First-principles data

Mg5ScS6 (C2/m); DFT-r2SCAN; net spin moment: 0.00 μ_B/atom
Cr2ReO6 (P42/mnm); r2SCAN+U; net spin moment: 0.78 μ_B/atom
sodium iron indium oxide Na3FeIn2O6 (No. 12); r2SCAN+U; net spin moment: 0.00 μ_B/atom
RbNa2(O2)2 (No. 1); DFT-r2SCAN; net spin moment: 0.14 μ_B/atom
Sr2Np2O7 (P21/m); DFT-r2SCAN; net spin moment: 0.00 μ_B/atom
barium selenide Ba3Se (No. 166); r2SCAN+rVV10; net spin moment: 0.00 μ_B/atom
potassium europium fluoride KEu4F10 (No. 87); DFT-r2SCAN; net spin moment: 1.80 μ_B/atom
TiCr2Mn3 intermetallic (No. 123); DFT-r2SCAN; net spin moment: 0.42 μ_B/atom
CsCl-type NpTe; r2SCAN+rVV10; net spin moment: 2.46 μ_B/atom
Mg2Co3Sn intermetallic (No. 166); DFT-r2SCAN; net spin moment: 0.81 μ_B/atom
sodium scandium molybdenum oxide Na3Sc3MoO8 (No. 12); r2SCAN+U; net spin moment: 0.00 μ_B/atom
Co7(HPO4)4(PO4)2 (P-1); r2SCAN+U; net spin moment: 0.00 μ_B/atom
Na2BaHgF8 (P2/m); DFT-r2SCAN; net spin moment: 0.00 μ_B/atom
CeYZn2As2O2 (P4mm); DFT-r2SCAN; net spin moment: 0.12 μ_B/atom
Ce3PuO8 (R-3m); r2SCAN+U; net spin moment: 0.33 μ_B/atom
zirconium cobalt germanide Zr4Co7Ge6 (No. 229); DFT-r2SCAN; net spin moment: 0.06 μ_B/atom